DFT-HSE06 run on trigonal GaAl5As2Sb4 [P3m1], neutral antisite As on the Sb sublattice (site 4 of 4), pure-element reservoirs, 48-atom supercell (remark: doubtful: it includes the strain energy of another functional's geometry) finished: formation energy E_f = -0.64 eV